Simulation summary

compound  space group  case  theory  remark  result
MgZnSe2  P-4m2  Ba on Zn's site, an ordered alloy  DD-RSH-CAM  a lower state may be missing  (2+/0) defect level above the top of the valence band 0.45 eV; (2+/0) defect level below the bottom of the conduction band 3.31 eV
Rh(acac)(CO)2 adsorbed on Rh(211) precovered with 7.9 NH per nm²  -  1.78 nm² cell, acac: acetylacetonate  RPBE//rev-vdW-DF2  the same calculation in rev-vdW-DF2 missed its lab check on clean surfaces; an adsorbed state may be short-lived; it binds differently on the clean surface  ΔΔE_ads vs. clean surface (positive = weaker binding) 1.69 eV
α-cristobalite SiO2(101) with 4.9 NH2 per nm²  -  etch step (*O)SiF3 + HF(g) → *OH + SiF4(g) (HF breaking the last Si-O back bond; once the site has reacted with 2 HF), 1.63 nm² cell  HSE06-D3(BJ)//r²SCAN+rVV10 with a CCSD(T) cluster correction  not checked against measurements; a better way to the gas may need less; the surface is metastable, as it has a lower form  desorption energy E_des of the volatile product 0.43 eV
bilayer MoSi2N4 in the parallel AbBcBbA BcCaCcB configuration  -  -4% in-plane biaxial strain, sites labeled bottom to top, uppercase for anions and lowercase for cations  rev-vdW-DF2  not checked against measurements  valence band maximum with respect to the top-surface vacuum level -6.001 eV; vacuum-aligned CBM (top-side vacuum reference) -3.389 eV
(111)-oriented polar orthorhombic HfO2 (space group Pca2_1) between short-circuited (0001)-oriented ruthenium electrodes  -  6 cation planes thick, hcp Ru strained to fit the film, abrupt single-domain model, polarization counted from cubic fluorite, with 1/2 F added for each outermost cation at its top interface, polarized toward the top interface  LDA on r²SCAN+rVV10 geometries  not checked against measurements  electric field across the film thickness (negative when opposing the polarisation) 0.4 MV/cm
rearranged NH2- and NH-terminated amorphous Si3N4 surface at an adsorbed HF coverage of 5.2 nm⁻²  -  A = 1.16 nm² per surface cell  r²SCAN+rVV10  a rebuilt layer, which a real surface needn't reach; one patch of a glass that a learned potential made; the starting surface has a lower form  mean Bader charge of lifted surface N bonded to 1 H from the added atoms, before modification -2.40 e; mean q_Bader(N) after modification, lifted surface N bonded to 1 added H atoms -1.62 e; d_avg of uncleaved nitrogen–silicon back bonds before the surface is modified (surface N subsequently raised and coordinated by 1 added H) 1.728 Å; average length of the remaining back bonds to Si on the modified surface, for lifted surface N binding 1 added H 1.704 Å
non-crystalline In–Ga–Zn oxide with [In]:[Ga]:[Zn] = 1:4:1  -  O atom (bonded to 2 In and 1 Zn; 3.38 Å from the defect) at interstitial H (charge -1; as H on metal; nearest metals Ga at 1.7 Å, Zn at 1.9 Å, Zn at 2.6 Å, Ga at 3.1 Å and Ga at 3.3 Å)  HSE06 on r²SCAN geometries  such values missed their lab check; a learned potential made the glass; usually not the lowest form at this charge  ¹⁷O C_Q 5.94 MHz
initially bare Al(111), then modified (added Cl: 10.9 per nm²)  -  recoil ejection of AlCl2 from the surface, kick along the outward normal to the group AlCl2 as a whole, which has 2 Al-Cl bonds to the surface and whose Al lies 1.96 Å below the highest atom, 0.83 nm² cell at 0 K  r²SCAN+rVV10 on r²SCAN geometries  the same calculation in r2SCAN missed its lab check on differences between elements' cohesive energies  energy to remove a neutral AlCl2 fragment to infinity without any relaxation 3.93 eV
the second intermediate in the aqueous cleavage of the Si-N bond of Si(NH2)3-NH2 (a cluster model of silicon nitride) by F⁻  -  2 further explicit waters, etchant at 1 mol/L, associative path; at this point: adduct  B3LYP-D4/C-PCM  -  distance between the central Si and the leaving N 1.993 Å; silicon–fluorine distance in the new bond 1.735 Å; entering group–reaction centre–leaving group bond angle 179 degrees
amorphous In-Ga mixed oxide with a molar In-to-Ga ratio of 1:5  -  In atom (with a share of the trapped electrons; neighbours O at 2.12, 2.17, 2.29 and 2.48 Å; nearest metal Ga at 2.58 Å; 2.09 Å from the defect) at an O vacancy holding one H (charge -1; as H on metal; the missing O was bonded to 1 In and 2 Ga; nearest metals Ga at 1.8 Å, In at 2.1 Å, Ga at 2.1 Å, Ga at 3.4 Å and Ga at 3.6 Å)  r²SCAN ΔSCF  not checked against measurements; a learned potential made the glass; metals trap two of the electrons, and in HSE06 such forms are almost never as stable as charge +1; without the cell's charged background, about 0.2 eV higher per unit of positive charge  In 3d chemical shift in binding energy, referenced to the average of all In sites in the defect-free film -0.94 eV
rutile SnO2  P42/mnm  Mg on Sn's site, net spin 1 μB at charge -1 and 0 μB at charge -2  DD-r²SCAN  such values missed their lab check  E_rel (q = -1, from the q = -2 geometry) 1.10 eV; electron–phonon coupling strength (Huang–Rhys factor) in charge state -1, from the geometry of charge state -2 32; effective vibrational quantum ħΩ at charge -1 along the generalized coordinate Q between charge states -1 and -2 29 meV; E_rel (q = -2, from the q = -1 geometry) 1.38 eV; electron–phonon coupling strength (Huang–Rhys factor) in charge state -2, from the geometry of charge state -1 37; effective vibrational quantum ħΩ at charge -2 along the generalized coordinate Q between charge states -1 and -2 33 meV
monoclinic hafnia  P21/c  carbon–lanthanum defect pair (C_O–La_Hf), charge -1, on the O site with 4 Hf at 2.14 to 2.25 Å, atom: Hf with 6 O at 2.02 to 2.38 Å and 1 C at 2.09 Å, 2.1 Å from the defect  r²SCAN  -  ground-state Bader charge of Hf 2.47 e; defect-induced change in the Bader charge on hafnium -0.18 e
monoclinic ZrO2  P21/c  Pt on Zr's site, net spin 0 μB at charge 0 and 1 μB at charge -1  HSE06  one charge is never the lowest (negative U); such energies were too low in their lab check  vertical PL energy, conduction band electron captured by the defect at q = 0 0.56 eV; E_abs for electron photoemission to the conduction band from q = -1 (vertical) 3.46 eV
PtSSe(S-Pt-Se)/HfS2 on sliding AbC AcB → AbC BaC, PtSSe on top and its atoms listed from the bottom  -  stacking sequence read from the bottom up, capital letters denote anions, lattice-matched by strain  optB86b-vdW  not checked against measurements  in-plane lattice parameter a 3.619 Å; change in the electrostatic potential step (top vacuum minus bottom vacuum) -130.0 mV; half the magnitude of the change in 2D out-of-plane polarization on switching 0.576 pC/m
beta-gallium(III) oxide  -  rhenium atom occupying a gallium lattice site, charge +3, spin 1/2, on the Ga site with 6 O at a mean 2.00 Å, about Cs symmetry, nucleus: Ga with 6 O at 1.89 to 2.16 Å, 3.17 Å from the atom with the most spin, mean of 2 alike  HSE06  the isotropic part lacks core polarization  ⁶⁹Ga isotropic hyperfine coupling 104 MHz; b(⁶⁹Ga) (axial hf term, A∥ = a + 2b) 4.30 MHz
a shorted capacitor of tetragonal (P42/nmc) Hf0.5Zr0.5O2 (100) between O-ended RuO2(100) electrodes  -  8 cation planes thick, ordered alloy, clamped to the polar phase's lattice, pseudocubic indices, fourfold axis in the plane along the polar phase's long axis, rutile RuO2 strained to fit the film, abrupt single-domain model, planes counted from an interface, mean of both sides  r²SCAN+rVV10  not checked against measurements; an electrode reconstructed  DOS at the Fermi level in cation layer 1 0.045 per eV per cation; DOS at the Fermi level in cation layer 2 0.0023 per eV per cation; DOS at the Fermi level in cation layer 3 0.000215 per eV per cation; DOS at the Fermi level in cation layer 4 2.55e-05 per eV per cation